{"formula": "Si", "case": "Ca interstitial defect, defect charge 0, total spin 1, approximate point group C3v", "xc": "HSE06", "remark": "probably depends on the cell's size", "spin population summed over all Ca atoms [electrons]": 0.12, "spin population summed over all Si atoms [electrons]": 1.88}
{"formula": "monoclinic HfO2", "sg": "P21/c", "case": "Ca on Hf's site next to a vacancy of O, charge +1, spin 1/2, on the O site with 3 Hf at a mean 2.08 Å, about C1 symmetry", "xc": "HSE06", "remark": "this charge is never the stable one", "spin population summed over all Ca atoms [electrons]": 0.00, "spin population summed over all Hf atoms [electrons]": -0.03, "spin population summed over all O atoms [electrons]": 1.03}